formula, case, method, remark, result
"aqueous cleavage of the Si-C bond of Si(OH)3-CH=CH2 (a cluster model of a low-k film, as made or after a plasma) by OH⁻", "3 further explicit waters, etchant at 1 mol/L, associative path", PBE0-D3(BJ)/SMD//B3LYP-D4, "this method missed its lab check; the change with temperature is unreliable; B3LYP-D4 and ωB97M-V disagree, so the saddle may be misplaced", log10(k_Eyring/s⁻¹) per bond at 80 °C with 1 mol/L etchant -4.2
aqueous cleavage of the Si-Cl bond of Si(OSiH3)2(OH)-Cl (a cluster model of SiO2 with leftover Cl) by F⁻, "3 further explicit waters, etchant at 1 mol/L, associative path", PBE0-D3(BJ)/SMD//B3LYP-D4, this method missed its lab check; the change with temperature is unreliable, log10(k_Eyring/s⁻¹) per bond at 80 °C with 1 mol/L etchant 6.1
Ge–Ge bond cleavage in the SiGe cluster model Ge(SiH₃)₂(OH)-GeH₃ by F⁻ in aqueous solution, "3 further explicit waters, etchant at 1 mol/L, direct path with no adduct", ωB97M-V/C-PCM//B3LYP-D4, this method missed its lab check; the change with temperature is unreliable; ωB97M-V's barriers for Ge and SiGe are far above those from measured etch rates, log10(k_Eyring/s⁻¹) per bond at 80 °C with 1 mol/L etchant -6.2
"aqueous GeH₂(SiH₃)-OH + HCl reaction (Ge–O cleavage, SiGe cluster model)", "3 further explicit waters, etchant at 1 mol/L, its parts already together, associative path", LC-ωPBE-D3(BJ)/SMD//B3LYP-D4, this method missed its lab check; the change with temperature is unreliable, log10 of the Eyring rate constant per bond (s⁻¹) at 80 °C and 1 M preassociated etchant 8.0
Ge–Ge bond-breaking reaction between water and Ge(SiH₃)₂(OH)-GeH₃ (a cluster representing SiGe) under aqueous conditions, "3 further explicit waters, in pure water, associative path", PBE0-D3(BJ)/SMD//B3LYP-D4, this method missed its lab check; the change with temperature is unreliable; ωB97M-V's barriers for Ge and SiGe are far above those from measured etch rates, log10 of the Eyring rate constant per bond (s⁻¹) in pure water at 80 °C -9.5; log10 of the Eyring rate constant per bond (s⁻¹) in pure water at 160 °C -6.9
"Si–C scission (cluster: SiF₃-CH₃, model for: low-k OSG, etchant: HF, solvent: water)", "1 further explicit water, etchant at 1 mol/L, associative path", LC-ωPBE-D3(BJ)/SMD//B3LYP-D4, this method missed its lab check; the change with temperature is unreliable, log10(k_Eyring/s⁻¹) per bond at 80 °C with 1 mol/L etchant -10.0
HF₂⁻ attack on cluster-modeled low-k organosilicate (Si(OSiH₃)₂(CH₃)-OSiH₃) in water with Si-O bond rupture, "3 further explicit waters, etchant at 1 mol/L, associative path", ωB97M-V/C-PCM//B3LYP-D4, this method missed its lab check; the change with temperature is unreliable, log10(k_Eyring/s⁻¹) per bond at 80 °C with 1 mol/L etchant 1.4
attack by the O atom of aqueous NH₂OH on SiO₂ (modeled by the Si(OH)F₂-OSiH₃ cluster) with rupture of the Si–O bond, "3 further explicit waters, etchant at 1 mol/L, associative path", ωB97M-V/C-PCM//B3LYP-D4, this method missed its lab check; the change with temperature is unreliable, log10(k_Eyring/s⁻¹) per bond at 80 °C with 1 mol/L etchant 0.6
reaction of the F⁻ anion with Si(OH)F₂–OSiH₃ (model compound for SiO₂) that cleaves the Si–O linkage in water, "2 further explicit waters, etchant at 1 mol/L, associative path", ωB97M-V/C-PCM//B3LYP-D4, this method missed its lab check; the change with temperature is unreliable, log10(k_Eyring/s⁻¹) per bond at 80 °C with 1 mol/L etchant 0.9
Si–O bond cleavage in Si(OH)₃-OSiH₃ (SiO₂ cluster model) by HF with H₃PO₄ in aqueous solution, "3 further explicit waters, etchant at 1 mol/L, its parts already together, associative path", ωB97M-V/C-PCM//B3LYP-D4, this method missed its lab check; the change with temperature is unreliable, log10 of the Eyring rate constant per bond (s⁻¹) at 80 °C and 1 M preassociated etchant 2.4; log10 of the Eyring rate constant per bond (s⁻¹) at 160 °C and 1 M preassociated etchant 2.2
Si–F bond cleavage in SiF₃-F by NH₃ in aqueous solution, "3 further explicit waters, etchant at 1 mol/L, associative path", r²SCAN-D4/SMD//B3LYP-D4, this method missed its lab check; the change with temperature is unreliable, log10(k_Eyring/s⁻¹) per bond at 80 °C with 1 mol/L etchant 1.8
aqueous-phase silicon–nitrogen bond hydrolysis assisted by H₃PO₄ in silicon nitride modeled as the Si(NHSiH₃)(NH₂)₂-NHSiH₃ cluster, "3 further explicit waters, etchant at 1 mol/L, associative path", PBE0-D3(BJ)/SMD//B3LYP-D4, "this method missed its lab check; the change with temperature is unreliable; probably overstates the barrier, as another protonated group would leave first; ωB97M-V's Si-N barriers are far below those from measured etch rates", log10(k_Eyring/s⁻¹) per bond at 80 °C with 1 mol/L etchant 7.0; log10(k_Eyring/s⁻¹) per bond at 160 °C with 1 mol/L etchant 7.7
attack of HCl(aq) that breaks the Si–N bond of Si(NHSiH₃)₂(OH)-NHSiH₃ (a cluster representing silicon nitride), "3 further explicit waters, etchant at 1 mol/L, its parts already together, associative path", ωB97M-V/C-PCM//B3LYP-D4, this method missed its lab check; the change with temperature is unreliable; ωB97M-V's Si-N barriers are far below those from measured etch rates, log10 of the Eyring rate constant per bond (s⁻¹) at 80 °C and 1 M preassociated etchant 5.4
aqueous cleavage of the Si-O bond of Si(OH)2-O in the ring Si(OH)2O(SiH2O) (a cluster model of strained SiO2) by acid hydrolysis with H3O⁺, "3 further explicit waters, etchant at 1 mol/L, associative path", LC-ωPBE-D3(BJ)/SMD//B3LYP-D4, "this method missed its lab check; the change with temperature is unreliable; probably too high, as the hydronium must stay beside the bond", log10(k_Eyring/s⁻¹) per bond at 80 °C with 1 mol/L etchant 3.5; log10(k_Eyring/s⁻¹) per bond at 160 °C with 1 mol/L etchant 3.5
HF pathway for Si–O cleavage of the SiO_xN_y model cluster Si(OSiH₃)₂(NH₂)-OSiH₃ in water, "3 further explicit waters, etchant at 1 mol/L, associative path", PBE0-D3(BJ)/SMD//B3LYP-D4, "this method missed its lab check; the change with temperature is unreliable; probably overstates the barrier, as another protonated group would leave first", log10(k_Eyring/s⁻¹) per bond at 80 °C with 1 mol/L etchant 6.2
hydrolysis of the Si–H bond of the silicon cluster model SiH(SiH₃)₂-H in water, "no further explicit waters, etchant at 1 mol/L, direct path with no adduct", r²SCAN-D4/SMD//B3LYP-D4, this method missed its lab check; the change with temperature is unreliable, log10 of the Eyring rate constant per bond (s⁻¹) in pure water at 80 °C -12.7; log10 of the Eyring rate constant per bond (s⁻¹) in pure water at 160 °C -8.8
hydrolysis of SiF₃–OSiH₃ (a cluster mimicking SiO₂) at the Si–O bond promoted by H₃PO₄(aq), "3 further explicit waters, etchant at 1 mol/L, associative path", r²SCAN-D4/SMD//B3LYP-D4, this method missed its lab check; the change with temperature is unreliable, log10(k_Eyring/s⁻¹) per bond at 80 °C with 1 mol/L etchant 5.4; log10(k_Eyring/s⁻¹) per bond at 160 °C with 1 mol/L etchant 4.9
reaction of the F⁻ anion with Si(CH₂SiH₃)(OH)₂–NHSiH₃ (model compound for SiCN) that cleaves the Si–N linkage in water, "3 further explicit waters, etchant at 1 mol/L, associative path", LC-ωPBE-D3(BJ)/SMD//B3LYP-D4, this method missed its lab check; the change with temperature is unreliable; ωB97M-V's Si-N barriers are far below those from measured etch rates, log10(k_Eyring/s⁻¹) per bond at 80 °C with 1 mol/L etchant -1.8
aqueous-phase reaction of HF with Si(SiH₃)F₂-SiH₃ (Si cluster model) that breaks the Si-Si bond, "6 further explicit waters, etchant at 1 mol/L, associative path", LC-ωPBE-D3(BJ)/SMD//B3LYP-D4, "this method missed its lab check; the change with temperature is unreliable; B3LYP-D4 and ωB97M-V disagree, so the saddle may be misplaced", log10(k_Eyring/s⁻¹) per bond at 80 °C with 1 mol/L etchant -3.1
"Si(SiH₃)₂(OH)-SiH₃ + HO₂⁻ reaction in water (Si–Si bond oxidation, silicon cluster model)", "3 further explicit waters, etchant at 1 mol/L, multistep oxidation", DLPNO-CCSD(T)/CBS//B3LYP-D4 plus ωB97M-V/SMD solvation, this method missed its lab check; the change with temperature is unreliable, log10(k_Eyring/s⁻¹) per bond at 80 °C with 1 mol/L etchant 7.2
cleavage of the Si-N bond in Si(NH₂)₂F-NHSiH₃ (a Si3N4 model cluster) by aqueous F⁻, "3 further explicit waters, etchant at 1 mol/L, associative path", PBE0-D3(BJ)/SMD//B3LYP-D4, this method missed its lab check; the change with temperature is unreliable; ωB97M-V's Si-N barriers are far below those from measured etch rates, log10(k_Eyring/s⁻¹) per bond at 80 °C with 1 mol/L etchant 0.2
"aqueous cleavage of the Ga-O bond of Ga(OH)2(H2O)-OZn(OH)(H2O)2 (a cluster model of an oxide of In, Ga, Zn or Sn, such as IGZO or ITO) by oxalic acid", "3 further explicit waters, etchant at 1 mol/L, a path on which the metal first binds the new group", LC-ωPBE-D3(BJ)/SMD//B3LYP-D4, "this method missed its lab check; the change with temperature is unreliable; rough, as its top isn't a saddle; the metal has fewer neighbors than in many solids, so may react far more easily than its film; the metal may hold too few waters; ωB97M-V's barriers on metals are below measured ones; forms with a further bridge, which can be much lower, were left out", log10(k_Eyring/s⁻¹) per bond at 80 °C with 1 mol/L etchant 6.8
aqueous-phase scission of the germanium–silicon bond in GeH₂(SiH₃)-SiH₃ (a molecular model for SiGe) by the OH⁻ ion, "3 further explicit waters, etchant at 1 mol/L, direct path with no adduct", ωB97M-V/C-PCM//B3LYP-D4, this method missed its lab check; the change with temperature is unreliable; ωB97M-V's barriers for Ge and SiGe are far above those from measured etch rates, log10(k_Eyring/s⁻¹) per bond at 80 °C with 1 mol/L etchant -5.8
aqueous cleavage of the Si-N bond of Si(NHSiH3)3-NH2 (a cluster model of silicon nitride) by NH2OH (by its O), "3 further explicit waters, etchant at 1 mol/L, associative path", PBE0-D3(BJ)/SMD//B3LYP-D4, this method missed its lab check; the change with temperature is unreliable; ωB97M-V's Si-N barriers are far below those from measured etch rates, log10(k_Eyring/s⁻¹) per bond at 80 °C with 1 mol/L etchant 1.2